First-principles data

HSE06+SOC run on Si0.03125Ge0.96875/In0.25Al0.75P heterojunction, pseudomorphic on Ge(110) finished: hole barrier from the first layer into the second = 1.48 eV, calculated first layer's gap = 0.724 eV, calculated second layer's gap = 2.15 eV
HSE06+SOC run on GaAs/CdS on In0.1875Ga0.8125As(110) finished: hole barrier from the first layer into the second = 1.38 eV, calculated first layer's gap = 1.04 eV, calculated second layer's gap = 2.07 eV
a dielectric-dependent hybrid+SOC run on β-Al0.75In0.25GaO3/β-Al1.25In0.25Ga0.5O3 heterojunction, pseudomorphic on β-Ga2O3(−201) (remark: this method failed a lab check: barrier for holes) finished: hole barrier from the first layer into the second = 0.176 eV
a dielectric-dependent hybrid+SOC run on strontium hafnate/yttrium indium oxide heterojunction, pseudomorphic on YInO3(001) finished: hole barrier from the first layer into the second = -0.656 eV, calculated first layer's gap = 6.31 eV, calculated second layer's gap = 4.80 eV
a dielectric-dependent hybrid+SOC run on LaAl0.5Sc0.5O3/Ba0.5Sr0.5GeO3 heterojunction, pseudomorphic on LaGaO3(001) finished: hole barrier from the first layer into the second = -0.119 eV, calculated first layer's gap = 6.49 eV, calculated second layer's gap = 1.48 eV
HSE06+SOC run on Zn0.25Mg0.75S0.5625Se0.4375/germanium heterojunction, pseudomorphic on GaAs(110) finished: hole barrier from the first layer into the second = -2.57 eV, calculated first layer's gap = 3.55 eV, calculated second layer's gap = 0.711 eV
a dielectric-dependent hybrid+SOC run on SrZr0.5Sn0.5O3/LaAl0.5Sc0.5O3 heterojunction, pseudomorphic on BaTiO3(001) finished: hole barrier from the first layer into the second = -0.656 eV, calculated first layer's gap = 6.77 eV, calculated second layer's gap = 6.23 eV
a dielectric-dependent hybrid+SOC run on β-Al0.25Ga1.75O3/β-Al0.5In0.25Ga1.25O3 heterojunction, pseudomorphic on β-Al0.5In0.25Ga1.25O3(001) (remark: this method failed a lab check: barrier for holes) finished: hole barrier from the first layer into the second = -0.0635 eV
a dielectric-dependent hybrid+SOC run on lead hafnate/LaSc0.25Y0.75O3 heterojunction, pseudomorphic on BaSnO3(001) finished: hole barrier from the first layer into the second = 0.732 eV, calculated first layer's gap = 3.33 eV, calculated second layer's gap = 6.69 eV
HSE06+SOC run on GaN/In0.25Ga0.75N on In0.25Ga0.75N(0001) (remark: this method failed a lab check: barrier for holes) finished: hole barrier from the first layer into the second = -0.0702 eV
HSE06+SOC run on Al0.5Ga0.5N/Al0.875Ga0.125N heterojunction, pseudomorphic on AlN(0001) (remark: this method failed a lab check: barrier for holes) finished: hole barrier from the first layer into the second = 0.405 eV
HSE06+SOC run on Cd0.0625Mg0.9375Se/indium phosphide heterojunction, pseudomorphic on InP(110) finished: hole barrier from the first layer into the second = -1.27 eV, calculated first layer's gap = 3.33 eV, calculated second layer's gap = 1.38 eV